Q: What does r2SCAN give for Zr4Pb3SrSe12 in Pm, monoclinic?
A: The mean Sr–neighbor distance (8 nearest neighbors) is 3.256 Å and the mean Pb–neighbor distance (8 nearest neighbors) is 3.344 Å.